Calculated properties

When the Al-P pair (Al on Mo's site and P on Mo's site) in Mo (Im-3m) (108-site supercell, 5.22 Å apart, on lattice sites 5.23 Å apart, sharing no host neighbours) is calculated with PBEsol on rescaled r²SCAN geometries (remark: the same calculation in r2SCAN missed its lab check on indium's pairs in Cu and Ag; may not be converged with the k-mesh), the binding energy of the complex (positive if association is favoured) is 0.031 eV. We ran HSE06 hybrid DFT on the Cd-C pair (Cd_In–C_P) in zinc-blende indium phosphide (charge -1, spin 1/2, about C3v symmetry, nucleus: P with 3 In at 2.53 to 2.55 Å and 1 Cd at 2.56 Å, 4.3 Å from the atom with the most spin, mean of 3 alike) (remark: the isotropic part lacks core polarization) and found that its isotropic component of the phosphorus-31 hyperfine tensor is 10.6 MHz and its dipolar ³¹P hyperfine coupling T (A∥ = A_iso + 2T) is 8.83 MHz. When the N-Li pair (N_O–Li_Zn) in InGaZnO4 (IGZO) (P2/m, No. 10) (cation-ordered model, O sublattice site surrounded by 2 Ga + 2 Zn at 2.03 Å on average, spin moment 2 μB at charge +2 and 1 μB at charge +1, higher-energy local minimum at charge +1) is calculated with DD-r²SCAN + one-dimensional multiphonon theory with HSE06 coupling (remark: one charge is never the lowest (negative U); one vibration describes it poorly; near or past the s-wave limit, so it only shows fast capture; depends on where the coupling is taken; such values missed their lab check badly, and real capture can be far faster), the direct non-radiative multiphonon capture cross-section for electrons at 300 K, defect initially in charge state +2 is 1.4e-13 cm². We ran r2SCAN meta-GGA on RhAl (CsCl prototype), Σ3 (112)[1-10] symmetric tilt grain boundary, Ta on Al site (replacing Al at the most open boundary site, coverage of one solute atom per 0.87 nm²) (remark: not checked against measurements) and found that its solute segregation energy, referenced to a substitutional site in bulk RhAl (negative values favour segregation) is -0.69 eV. We ran r²SCAN-D4//ωB97X-D3(BJ) on the gas-phase product complex Sb(N(CH3)2)2(HCOO)·HN(CH3)2 from the protonolysis Sb(N(CH3)2)3 + HCOOH (multiplicity = 1) (remark: not checked against measurements) and found that its ΔH_298 with respect to the isolated reactants is -86.1 kJ mol⁻¹. When the reaction O-H* + O-Ge(OH)3* → (O)2Ge(OH)2* + H2O (condensation; following O-H* + GeCl4 → O-GeCl3* + HCl and then O-GeCl3* + H2O → O-GeCl2(OH)* + HCl and then O-GeCl2(OH)* + H2O → O-GeCl(OH)2* + HCl and then O-GeCl(OH)2* + H2O → O-Ge(OH)3* + HCl; the grafted Ge is bonded to one O and two OH of the surface) on hydroxylated α-Al2O3(0001), with 15.3 bridging OH per nm² (in-plane supercell area of 1.37 nm²) is calculated with RPBE//r²SCAN+rVV10 (remark: not checked against measurements), the transition-state energy relative to the adsorbed products is 0.73 eV. We ran HSE06 hybrid DFT on Mn replacing B (Mn_B) in cubic boron arsenide (F-43m, No. 216) (net magnetization 4 μB (q = 0), 5 μB (q = -1)) and found that its transition level ε(0/1-) measured from the VBM is 0.49 eV and its transition level ε(0/1-) measured down from the CBM is 1.34 eV. We ran r²SCAN on r²SCAN+rVV10 geometries on a surface Ta atom (bonded to 10 Ta, and to O and C of the adsorbate; 0.1 Å above the adsorbate-free surface's top heavy atom; one of 4 alike) beside intact adsorbed Mo(CO)6 on clean (110) surface of tantalum (coverage 0.81 × 10¹⁴ cm⁻²) and found that its Bader effective charge of tantalum in the ground state is 0.31 e and its final-state partial charge on Ta from Bader analysis, including the charge of the core hole is -0.39 e. We ran r2SCAN meta-GGA on migration of the Ga interstitial in NbN (niobium nitride) (P-6m2, No. 187) and found that its q_Bader(Ga) at the transition state is 0.70 e, its local magnetic moment on Ga in the transition state is 0 Bohr magnetons, its transition-state relaxation volume is 23.9 Å^3, its nearest gallium-nitrogen distance at the transition state is 1.85 Å and its nearest gallium-niobium distance at the transition state is 2.23 Å. When In diffusing by the vacancy mechanism in RuSi (ruthenium monosilicide) (Pm-3m, No. 221) (substituting for Ru, as a complex with a vacant Ru site) is calculated with PBEsol on r²SCAN geometries (remark: not checked against measurements; activation energies built on it missed their lab check), the activation energy for migration in three dimensions is 3.57 eV and the peak energy of the highest impurity–vacancy exchange step, measured from the most strongly bound impurity–vacancy pair is 3.57 eV. We ran RPBE//rev-vdW-DF2 on the reaction Al(N(CH3)2)2I* → Al(N(CH3)2)I* + N(CH3)2* on Al/Cu-terminated η2-CuAl(001) (axes b < c < a) (remark: this method puts whole depositions too far uphill) and found that its ΔEr (each adsorbed species calculated separately) is 0.13 eV. We ran r²SCAN+rVV10 on the removal of one surface atom as WF4(g) on F-covered W(100) at a coverage of 10.0 F atoms/nm², starting from the clean surface (surface area of 0.80 nm² per cell) (remark: not checked against measurements; an upper bound; r2SCAN+rVV10's magnetism here may be an artefact) and found that its removal energy at the easiest site found, with any ligands taken from the surface is 8.06 eV. When Ta on Ga's site in CuAu-I ordered InGaAs2 (P-4m2) (net spin 0 μB at charge +2 and 1 μB at charge +1) is calculated with HSE06 hybrid DFT, the transition level ε(2+/1+) measured from the VBM is 0.13 eV and the transition level ε(2+/1+) measured down from the CBM is 0.50 eV. We ran HSE06 ΔSCF on r²SCAN+rVV10 geometries on a surface Y atom (bonded to 5 O, and to O of the adsorbate; 1.2 Å below the adsorbate-free surface's top heavy atom; one of 2 alike) beside intact adsorbed HCOOH on uncovered (111) face of Y2O3 in its bixbyite form (coverage 0.52 × 10¹⁴ cm⁻²) (remark: its lab check passed, but had no case like this; at best metastable, as a reacted form is lower; less sure for a transition metal in a compound) and found that its Y 3d5/2 binding energy shift relative to the substrate peak is 0.24 eV. When extra Zn atom at an interstitial site near the amorphous HfO2/amorphous InGaZn4O7 interface (3.9 Å into the amorphous InGaZn4O7 from interface 2, bonded to 4 O at charge +2) is calculated with HSE06 hybrid DFT (remark: one site in one model; shallow levels aren't counted; the defect moves or rebonds away from this site), the thermodynamically stable charge state for all Fermi levels in the gap of amorphous InGaZn4O7 is 2 e. When an O atom (bonded to 3 Ga; 3.87 Å from the defect) at interstitial H (charge -1; as a hydroxyl; nearest metals Ga at 2.3 Å, Ga at 2.5 Å, Ga at 2.5 Å, Ga at 2.6 Å and Ga at 2.7 Å) in amorphous 1:4:1 indium-gallium-zinc oxide is calculated with r2SCAN meta-GGA (remark: not checked against measurements; a learned potential made the glass; it may ionize in a larger cell; metals trap two of the electrons, and in HSE06 such forms are almost never as stable as charge +1; without the cell's charged background, about 0.2 eV higher per unit of positive charge; with the core hole its sign may differ), the initial-state oxygen 1s core-electron binding energy minus its mean value in the film without defects is 0.52 eV and the O 1s BE shift (initial state only, same atom, defective minus pristine) is -0.35 eV. We ran r2SCAN meta-GGA on the H-Ga pair (H_i–Ga_As) in zinc-blende gallium arsenide (net magnetization 0 μB (q = +1), 1 μB (q = 0)) (remark: the spin is unsure; this method missed its lab check) and found that its transition level ε(1+/0) measured from the VBM is 0.01 eV and its transition level ε(1+/0) measured down from the CBM is 0.95 eV. When the C-C pair (C_N–C_N) in sinoite (disilicon dinitride oxide) (charge -1, spin 1/2, about C1 symmetry, nucleus: Si with 1 O at 1.64 Å, 1 N at 1.75 Å and 2 C at 1.75 to 1.80 Å, 1.8 Å from the atom with the most spin) is calculated with HSE06 hybrid DFT, the spin-up minus spin-down electron count in the atom's Voronoi cell is -0.004 electrons, the s-orbital spin population in the atom's PAW sphere is -0.004 electrons, the p-projected spin magnetization within the atom's PAW sphere is -0.009 electrons and the integrated d spin density inside the atomic PAW sphere is 0.006 electrons. When an O atom (bonded to 1 Ga and 3 Zn at 1.83 to 2.14 Å) in a-Ga-Zn-O (cation ratio Ga:Zn = 1:5) (quenched sample no. 3, free of defects) is calculated with r²SCAN with semicore states (remark: such values missed their lab check; a learned potential made the glass), the C_Q(¹⁷O) is -2.56 MHz. When an O vacancy near the o-HfO2(100)/a-SiO2 interface (3.0 Å into the orthorhombic HfO2 from interface 1, total charge 0, reaction: among the atoms of the O vacancy + H2, a step that breaks Hf-H and forms Hf-H and Hf-H) is calculated with HSE06 hybrid DFT (remark: one path at one site in one model; a more direct path may be much lower; a doubtful saddle; no saddle lies above both ends; not checked against measurements), the apparent reaction barrier measured from the isolated neutral site and gaseous H2 is -0.40 eV. When Fe on Al's site in Ga7AlAs8 (F-43m) (an ordered alloy) is calculated with r2SCAN meta-GGA, the minimum Fe–As interatomic distance in charge state 0 is 2.41 Å, the displacement of Fe from the lattice site in charge state 0 is 0.01 Å, the minimum Fe–As interatomic distance in charge state -1 is 2.41 Å and the displacement of Fe from the lattice site in charge state -1 is 0.02 Å. We ran DFT-LDA on wz-GaN:Be,Hf with 16.7% Be and 16.7% Hf as percentages of all cation sites (σ = 0, single SQS configuration, Ga32Be8Hf8N48) (remark: not checked against measurements) and found that its κ⊥ (static, perpendicular to c, fixed strain) is 11.15 and its ε33^S (static) is 15.04. We ran LAK on r²SCAN geometries on bulk Ge (Fd-3m) containing Mg_Ge defects at a site fraction of 1.56% (6.8×10²⁰ cm⁻³) (neutral dopants on a regular lattice, r2SCAN cell of the dopant-free crystal, SOC off, L valley used for the CBM) (remark: not checked against measurements) and found that its doping-induced shift of the lowest level of the split conduction band edge is 0.045 eV, its spectral weight of the lowest level formed by splitting of the conduction band edge Ec is 81 %, its doping-induced shift of the second-lowest level of the split conduction band edge is 0.311 eV and its spectral weight (split conduction band edge, 2nd-lowest level) is 10 %. When an In atom (with a share of the trapped electrons; neighbours O at 2.13, 2.18, 2.21 and 2.23 Å; nearest metal In at 2.81 Å; 3.61 Å from the defect) at an O vacancy holding one H (charge -1; as H on metal; the missing O was bonded to 4 In; nearest metals In at 2.0 Å, In at 2.3 Å, In at 2.3 Å, In at 2.3 Å and In at 3.6 Å) in a-In-Ga-O (cation ratio In:Ga = 3:1) is calculated with LAK ΔSCF on r²SCAN geometries (remark: not checked against measurements; a learned potential made the glass; it may ionize in a larger cell; metals trap two of the electrons, and in HSE06 such forms are almost never as stable as charge +1; without the cell's charged background, about 0.2 eV higher per unit of positive charge), the In 3d BE shift vs. mean In BE of the defect-free film is -0.66 eV.